compound, system, functional, remark, O-H bond length (charge state +2) [Å], harmonic O-H stretch wavenumber (charge state +2) [cm-1], harmonic O-D stretch wavenumber (charge state +2) [cm-1]
O vacancy with added H and F near the a-SiO2/a-InGaZnO4 interface (model 2), "d_int = 6.6 Å (in a-InGaZnO4, from interface #1)", r²SCAN, one site in one model; this method missed its lab check, 1.024, 2605, 1896